First-principles data

RhNb₃S₆ (P6₃22, #182) / DFT-HSE06 / calculated Eg 0.00 eV
AcH₂Br (P3̄m1, #164) / DFT-HSE06 / calculated Eg 3.70 eV
Tl₅PaS₆ (C2/m, #12) / DFT-HSE06 / calculated Eg 0.00 eV
C₂₆H₂₂Cu₃N₈O₁₀ (P1̄, #2) / DFT-HSE06 / calculated Eg 2.56 eV